Calculated properties

r2SCAN+rVV10 shifted to the HSE06 gap gives RbBeGaBr<sub>4</sub> [P2<sub>1</sub>/m] a refractive index n along [010] at λ = 589 nm of 1.94, an index of refraction at 589 nm almost perpendicular to the ab-plane of 1.99 and a refractive index for 589 nm light polarised at an angle of 4° to the a-axis of 2.02. r2SCAN shifted to the HSE06 gap gives CaAl<sub>2</sub>Se<sub>2</sub>S<sub>2</sub> [Cccm] a n (E ∥ a, λ = 589 nm) of 2.37, a refractive index n along [010] at λ = 589 nm of 2.24 and a refractive index for 589 nm light polarised parallel to the c-axis of 2.31. r2SCAN+rVV10 shifted to the HSE06 gap gives C<sub>8</sub>H<sub>4</sub>Cl<sub>12</sub>CuN<sub>6</sub> [P-1] a refractive index at 589 nm in a direction 45° from the b axis of 1.69, a refractive index at 589 nm in another direction 45° from the b axis of 1.79 and a RI at 589 nm (37° from the c axis) of 1.83. r2SCAN+rVV10 shifted to the HSE06 gap gives Sc(NH<sub>3</sub>)Cl<sub>3</sub> [P-1] a refractive index for 589 nm light polarised at an angle of 16° to the a-axis of 1.75, a refractive index at 589 nm in a direction 38° from the b axis of 1.78 and a refractive index at 589 nm in a direction 53° from the b axis of 1.80.